transition-state theory on r²SCAN+rVV10 predicts that the reaction Si(nBu)(OH)3 → C4H11O3Si* + H* (by C-H scission; Si(nBu)(OH)3 = butyltrihydroxysilane) on W(110) (clean surface) (1.13 nm² supercell, gas pressure 10 Pa) (remark: this method missed its lab check on sticking probabilities; assumes that the H is carried off; crowded by its periodic images; the adsorbed molecule has a nearly broken bond; with estimated vibrations) has a log10 of the net rate per site in s⁻¹ at 150 °C, ignoring competing reactions of 4.0, a log10 of the net rate per site in s⁻¹ at 250 °C, ignoring competing reactions of 4.3, a log10 of the net rate per site in s⁻¹ at 350 °C, ignoring competing reactions of 4.3 and a log10 of the net rate per site in s⁻¹ at 450 °C, ignoring competing reactions of 4.2.

transition-state theory on optB88-vdW//r²SCAN+rVV10 gives the reaction O-H* + HfCl4 → O-HfCl3* + HCl at a full inhibitor layer of acetic acid (bound by AcOH + OH* → C2H3O2* + H2O; 4.1 per nm²), less one molecule per cell, on amorphous MoO3 with 4.1 OH per nm² (a model of molybdenum's native oxide) (1.46 nm² cell, gas at 10 Pa) (remark: not checked against measurements; a structure isn't fully relaxed; from a constrained structure, not a true saddle; one patch of a glass that a learned potential made; the reference layer relaxed to a lower form; the true top may be higher; with estimated vibrations) a log10 of the net rate per site in s⁻¹ at 150 °C, ignoring competing reactions of 4.2, a log10 of the net rate per site in s⁻¹ at 250 °C, ignoring competing reactions of 4.1 and a log10 of the net rate per site in s⁻¹ at 350 °C, ignoring competing reactions of 4.1.

transition-state theory on optB88-vdW//r²SCAN+rVV10 predicts that the reaction [C6H6N]* + Mo(cht)(CO)3 → [C6H6N]Mo(cht)(CO)2* + CO (Mo(cht)(CO)3 = tricarbonyl(cycloheptatriene)molybdenum) at a full inhibitor layer of aniline (bound by aniline + OH* → C6H6N* + H2O; 4.5 per nm²), less one molecule per cell, on amorphous Al2O3 surface bearing 7.2 OH groups per nm² (1.11 nm² supercell, gas pressure 10 Pa) (remark: not checked against measurements; a spectator ligand has slipped on or left its metal; from a constrained structure, not a true saddle; one patch of a glass that a learned potential made; the slab has a lower form; with estimated vibrations) has a log10 of the net rate per site in s⁻¹ at 150 °C, ignoring competing reactions of -18.7, a log10 of the net rate per site in s⁻¹ at 250 °C, ignoring competing reactions of -15.6 and a log10 of the net rate per site in s⁻¹ at 350 °C, ignoring competing reactions of -13.4.

transition-state theory on r²SCAN+rVV10 predicts that the reaction O-H* + MoOCl4 → O-MoOCl3* + HCl at a full inhibitor layer of trimethoxy(propyl)silane (bound by Si(nPr)(OMe)3 + H* → SiC5H13O2* + CH4O; 2.8 per nm²), less one molecule per cell, on amorphous SiO2 surface bearing 4.1 OH groups per nm² (1.45 nm² supercell, gas pressure 10 Pa) (remark: not checked against measurements; one patch of a glass that a learned potential made; the slab has a lower form; with estimated vibrations) has a log10 of the net rate per site in s⁻¹ at 250 °C, ignoring competing reactions of 1.3, a log10 of the net rate per site in s⁻¹ at 400 °C, ignoring competing reactions of 0.9 and a log10 of the net rate per site in s⁻¹ at 550 °C, ignoring competing reactions of 0.6.

transition-state theory on r²SCAN+rVV10 gives the reaction Ru(EtCp)2 → C14H17Ru* + H* (by C-H scission; Ru(EtCp)2 = bis(ethylcyclopentadienyl)ruthenium) at a full inhibitor layer of ethanol (bound by EtOH → C2H5O* + ½ H2; 5.9 per nm²), less one molecule per cell, on Mo(110) (clean surface) (1.54 nm² supercell, gas pressure 10 Pa) (remark: not checked against measurements; assumes that the H is carried off; the reference layer relaxed to a lower form; with estimated vibrations) a log10 of the net rate per site in s⁻¹ at 150 °C, ignoring competing reactions of -4.3, a log10 of the net rate per site in s⁻¹ at 250 °C, ignoring competing reactions of -3.8 and a log10 of the net rate per site in s⁻¹ at 350 °C, ignoring competing reactions of -3.4.

transition-state theory on rev-vdW-DF2//r²SCAN+rVV10 predicts that the reaction Ru(EtCp)2 → C14H17Ru* + H* (by C-H scission; Ru(EtCp)2 = bis(ethylcyclopentadienyl)ruthenium) at a full inhibitor layer of 1,2,4-triazole (bound by triazole → C2H3N3*; 3.8 per nm²), less one molecule per cell, on Ru(0001) (clean surface) (1.57 nm² supercell, gas pressure 10 Pa) (remark: not checked against measurements; assumes that the H is carried off; with estimated vibrations) has a log10 of the net rate per site in s⁻¹ at 150 °C, ignoring competing reactions of 4.1, a log10 of the net rate per site in s⁻¹ at 250 °C, ignoring competing reactions of 3.4 and a log10 of the net rate per site in s⁻¹ at 350 °C, ignoring competing reactions of 2.7.

transition-state theory on HSE06-D3(BJ)//r²SCAN+rVV10 gives the reaction N-H* + SiMe(NMe2)3 → N-SiMe(NMe2)2* + HNMe2 (SiMe(NMe2)3 = tris(dimethylamino)(methyl)silane) on amorphous Si3N4 with 4.3×10¹⁴ cm⁻² NH2 and 4.3×10¹⁴ cm⁻² NH (1.16 nm² supercell, gas pressure 10 Pa) (remark: r2SCAN+rVV10 missed its lab check on sticking probabilities; its edge-sharing tetrahedra may be unusually reactive; one patch of a glass that a learned potential made; the slab has a lower form) a log10 of the net rate per site in s⁻¹ at 150 °C, ignoring competing reactions of -12.9, a log10 of the net rate per site in s⁻¹ at 250 °C, ignoring competing reactions of -11.2, a log10 of the net rate per site in s⁻¹ at 350 °C, ignoring competing reactions of -9.9 and a log10 of the net rate per site in s⁻¹ at 450 °C, ignoring competing reactions of -9.1.

transition-state theory on r²SCAN+rVV10 gives the reaction MoO2Cl2 → MoO2Cl* + Cl* on clean (001) surface of C54-TiSi2 (1.57 nm² supercell, gas pressure 10 Pa) (remark: this method missed its lab check on sticking probabilities; no saddle was found; other bonds change too; the product can fall back, so it assumes a further step that takes 1 s; the slab has a lower form) a log10 of the net rate per site in s⁻¹ at 150 °C, ignoring competing reactions of 0.5, a log10 of the net rate per site in s⁻¹ at 250 °C, ignoring competing reactions of 0.5, a log10 of the net rate per site in s⁻¹ at 350 °C, ignoring competing reactions of 0.6 and a log10 of the net rate per site in s⁻¹ at 450 °C, ignoring competing reactions of 0.6.

transition-state theory on optB88-vdW//r²SCAN+rVV10 gives the reaction EtSH → SH* + C2H5* (EtSH = ethanethiol) on bare Cu(111) (0.88 nm² cell, gas at 10 Pa) (remark: r2SCAN+rVV10 missed its lab check on sticking probabilities; the product can fall back, so it assumes a further step that takes 1 s; with estimated vibrations) a log10 of the net rate per site in s⁻¹ at 150 °C, ignoring competing reactions of -5.9, a log10 of the net rate per site in s⁻¹ at 250 °C, ignoring competing reactions of -7.2, a log10 of the net rate per site in s⁻¹ at 350 °C, ignoring competing reactions of -8.1 and a log10 of the net rate per site in s⁻¹ at 450 °C, ignoring competing reactions of -8.7.

transition-state theory on optB88-vdW//r²SCAN+rVV10 gives the reaction [C6H6N]* + Zr(NMe2)4 → NMe2* + [C6H6N]Zr(NMe2)3* (Zr(NMe2)4 = tetrakis(dimethylamido)zirconium) at a full inhibitor layer of aniline (bound by aniline → C6H6N* + ½ H2; 4.5 per nm²), less one molecule per cell, on bare (100) face of TiN (1.78 nm² supercell, gas pressure 10 Pa) (remark: not checked against measurements; a product has no bond to the surface, and might desorb; an unconfirmed saddle; other bonds change too; the product can fall back, so it assumes a further step that takes 1 s; with estimated vibrations) a log10 of the net rate per site in s⁻¹ at 150 °C, ignoring competing reactions of -17.4, a log10 of the net rate per site in s⁻¹ at 250 °C, ignoring competing reactions of -18.0 and a log10 of the net rate per site in s⁻¹ at 350 °C, ignoring competing reactions of -18.4.

transition-state theory on optB88-vdW//r²SCAN+rVV10 predicts that the reaction C5H9O2* + H* → tBuCOOH at a full inhibitor layer of pivalic acid (bound by tBuCOOH + OH* → C5H9O2* + H2O; 3.3 per nm²) on amorphous HfO2 surface bearing 6.7 OH groups per nm² (simulation cell cross-section 1.19 nm²) (remark: r2SCAN+rVV10 missed its lab check on layers' densities and losses; from a constrained structure, not a true saddle; one patch of a glass that a learned potential made; with estimated vibrations) has a log10 of the net rate per site in s⁻¹ at 150 °C, ignoring competing reactions of -9.5, a log10 of the net rate per site in s⁻¹ at 250 °C, ignoring competing reactions of -4.1, a log10 of the net rate per site in s⁻¹ at 350 °C, ignoring competing reactions of -0.5 and a log10 of the net rate per site in s⁻¹ at 450 °C, ignoring competing reactions of 2.1.

transition-state theory on optB88-vdW//r²SCAN+rVV10 gives the reaction N-H* + HfCp(NMe2)3 → N-Hf(NMe2)3* + CpH (HfCp(NMe2)3 = (cyclopentadienyl)tris(dimethylamido)hafnium) on AlN(0001) with 0.75 ML NH2 + 0.25 ML NH3 on the surface Al atoms (1.00 nm² supercell, gas pressure 10 Pa) (remark: r2SCAN+rVV10 missed its lab check on sticking probabilities; a lower path may exist; other bonds change too; the polar slab has an unscreened field; with estimated vibrations) a log10 of the net rate per site in s⁻¹ at 150 °C, ignoring competing reactions of -29.7, a log10 of the net rate per site in s⁻¹ at 250 °C, ignoring competing reactions of -24.8, a log10 of the net rate per site in s⁻¹ at 350 °C, ignoring competing reactions of -21.5 and a log10 of the net rate per site in s⁻¹ at 450 °C, ignoring competing reactions of -19.1.

transition-state theory on r²SCAN+rVV10 predicts that the reaction O-[C3H9Si]* + MoO2Cl2 → O-MoOCl2(O[C3H9Si])* at a full inhibitor layer of (dimethylamino)trimethylsilane (bound by SiMe3(NMe2) + H* → SiC3H9* + C2H7N; 2.5 per nm²), less one molecule per cell, on amorphous Si2N2O surface terminated with 1.7 NH2, 3.4 OH and 3.4 NH groups per nm² (1.18 nm² supercell, gas pressure 10 Pa) (remark: not checked against measurements; an unconfirmed saddle; its edge-sharing tetrahedra may be unusually reactive; one patch of a glass that a learned potential made; the product can fall back, so it assumes a further step that takes 1 s; the slab has a lower form; with estimated vibrations) has a log10 of the net rate per site in s⁻¹ at 250 °C, ignoring competing reactions of -12.3, a log10 of the net rate per site in s⁻¹ at 400 °C, ignoring competing reactions of -12.2 and a log10 of the net rate per site in s⁻¹ at 550 °C, ignoring competing reactions of -12.6.

transition-state theory on optB88-vdW//r²SCAN+rVV10 gives the reaction C5H13O3Si* + H2O → C5H14O3Si + OH* at a full inhibitor layer of trimethoxy(propyl)silane (bound by Si(nPr)(OMe)3 + H* → SiC5H13O2* + CH4O; 1.6 per nm²) on amorphous Ta2O5 surface bearing 4.7 OH groups per nm² (1.27 nm² supercell, gas pressure 10 Pa) (remark: r2SCAN+rVV10 missed its lab check on layers' densities and losses; one patch of a glass that a learned potential made; the loss may only thin the layer; the slab has a lower form) a log10 of the net rate per site in s⁻¹ at 150 °C, ignoring competing reactions of -10.0, a log10 of the net rate per site in s⁻¹ at 250 °C, ignoring competing reactions of -6.2, a log10 of the net rate per site in s⁻¹ at 350 °C, ignoring competing reactions of -4.0 and a log10 of the net rate per site in s⁻¹ at 450 °C, ignoring competing reactions of -3.1.

transition-state theory on HSE06-D3(BJ)//r²SCAN+rVV10 gives the reaction O-H* + MoO2Cl2 → O-MoO2Cl* + HCl at a full inhibitor layer of acetic acid (bound by AcOH + OH* → C2H3O2* + H2O; 3.4 per nm²), less one molecule per cell, on amorphous WO3 with 4.1 OH/nm² (model of the native oxide on W) (1.46 nm² supercell, gas pressure 10 Pa) (remark: not checked against measurements; a structure isn't fully relaxed; one patch of a glass that a learned potential made; with estimated vibrations) a log10 of the net rate per site in s⁻¹ at 250 °C, ignoring competing reactions of -1.6, a log10 of the net rate per site in s⁻¹ at 400 °C, ignoring competing reactions of -1.3 and a log10 of the net rate per site in s⁻¹ at 550 °C, ignoring competing reactions of -1.1.